According to optB88-vdW, CaPbC$_{4}$N$_{4}$S$_{4}$ (C2, no. 5) has an electron band mass of 0.84 mₑ. At the HLE16 level, KBaGaO3 (C2/m) shows an electron band mass of 0.78 mₑ.